First-principles data

Task: estimate the r2SCAN+rVV10 result for hexafluorobutadiene adsorbed on a free monolayer of h-BN (coverage 0.74 per nm², intact).
Answer: shortest nonbonded distance from C of the adsorbed species to B of the substrate surface 3.17 Å